{"formula": "V2Mn3Al", "sg": "P4/mmm", "case": "(110) surface, 8.1 Å film", "xc": "r²SCAN+rVV10", "remark": "doubtful", "work function [eV]": 4.7}
{"formula": "(001)-oriented Ca4 Mg1 surface", "sg": "P-421c", "case": "15.4 Å film", "xc": "HISS", "work function [eV]": 2.8}
{"formula": "(010)-oriented Au5 Hf1 surface", "sg": "Cmmm", "case": "18.1 Å film", "xc": "r²SCAN+SOC", "work function [eV]": 5.0}
{"formula": "(100)-oriented Ni2 Pu2 Sn1 surface", "sg": "P4/mbm", "case": "10.6 Å film", "xc": "LDA", "remark": "not the ground state", "work function [eV]": 3.2}
{"formula": "S2 Ti1", "case": "bismuth replacing sulfur in a sheet, 1 in 24", "xc": "LDA", "remark": "doubtful", "work function [eV]": 5.4}
{"formula": "Ru2Co2NiSi10", "sg": "C2/m", "case": "(110) surface, 9.1 Å film", "xc": "r2SCAN", "work function [eV]": 4.9}
{"formula": "(11-20)-oriented Au1 Bi1 Pd1 Sn1 surface", "sg": "P3m1", "case": "6.4 Å film", "xc": "SCAN+rVV10", "work function [eV]": 4.6}
{"formula": "(101)-oriented ordered Ba0.5Ca0.5 surface", "sg": "P4/nmm", "case": "8.3 Å film", "xc": "HSE06", "work function [eV]": 2.6}